First-principles data

When electrons in BaAg2SiSe4 in I-42m is calculated with HSE06 + SOC, the highest power factor over relaxation time (300 K) is 1.8 ×10¹⁰ W/(m K² s), the highest power factor over relaxation time (600 K) is 5.1 ×10¹⁰ W/(m K² s) and the highest power factor over relaxation time (900 K) is 9.3 ×10¹⁰ W/(m K² s).